Simulation summary

N3WY(001) surface (Cmcm, no. 63), film thickness 12.0 Å by WC => calculated direct band gap 1.825 eV
SrAuAs (I41md), (110) surface, 4.6 Å film by HSE06 => calculated direct band gap 0.592 eV
In2GaAlSe6 (C2/c), (001) surface, 5.3 Å film by LDA => calculated direct band gap 1.372 eV
CaRb2Se4Zn2 (C2/m, no. 12) by HISS => calculated direct band gap 3.187 eV, m_h* (harmonic average over directions) 0.846 m₀
CoPSe(100) surface (Pca2_1, no. 29), film thickness 11.0 Å by PBEsol (remark: doubtful: the gap is so narrow that the bands may be crossed or inverted) => calculated direct band gap 0.262 eV
S2SeY2(010) surface (Immm, no. 71), film thickness 10.7 Å by r2SCAN => calculated direct band gap 2.530 eV
BiGaO3(010) surface (Pmc2_1, no. 26), film thickness 5.9 Å by HISS => calculated direct band gap 3.736 eV
AuCaSb, (10-10)-oriented slab, about 8 Å thick, with silver in place of the outermost gold by N12-SX => calculated direct band gap 0.467 eV
AlAsGaSb(100) surface (Pmm2, no. 25), film thickness 10.5 Å by HSE06 => calculated direct band gap 1.359 eV
CaAl2Te4 (I422) by HSE06 => calculated direct band gap 2.179 eV
Br2Cl4Cs2Ge (I4/mmm, no. 139) by HSE06 => calculated direct band gap 3.033 eV
MgPb4S4Se(100) surface (Imm2, no. 44), film thickness 8.1 Å by LDA => calculated direct band gap 1.332 eV